Computed values

Si_Ga-doped α-Ga2O3 (R-3c) at 6.25% Ga-site occupancy (2.6×10^21 cm^-3) (periodic neutral impurities, r2SCAN lattice of the undoped host, spin-orbit coupling neglected) was studied in HSE06 on r2SCAN geometries (remark: this method missed its lab check), where its Fermi level above the valence band edge equals 6.165 eV, its optical effective mass of the electrons equals 0.504 m_e and its unscreened plasma energy equals 2.66 eV.

Se-doped 3C-SiC (F-43m) with 3.12% of the C sites substituted (1.5×10²¹ cm⁻³) (periodic neutral impurities, r2SCAN lattice of the undoped host, spin-orbit coupling neglected) was studied in r2SCAN meta-GGA (remark: the same calculation in HSE06 missed its lab check; the Fermi level is uncertain), where its Fermi level above the valence band edge equals 2.349 eV.

Within HSE06 on r2SCAN geometries, Sn-doped InN (P63mc, 2.78% of In sites substituted, 8.9×10²⁰ cm⁻³) (periodic neutral impurities, r2SCAN lattice of the undoped host, spin-orbit coupling neglected) (remark: this method missed its lab check) is found to have a Fermi level above the valence band edge of 2.143 eV, a rise of the absorption edge of 1.653 eV, an optical effective mass of the electrons of 0.380 m_e and a unscreened plasma energy of 1.80 eV.

Within LAK on r2SCAN geometries, InAlP2, P-4m2 phase, with 1.56% of P replaced by Se (3.4 × 10^20 cm^-3) (periodically doped ordered alloy, neutral impurities, r2SCAN cell parameters from before doping, excluding SOC) (remark: the same calculation in HSE06 missed its lab check; the sampled k-points may miss some valleys) is found to have a Fermi level above the valence band edge of 2.474 eV, an optical effective mass of the electrons of 0.457 m_e and a unscreened plasma energy of 1.01 eV.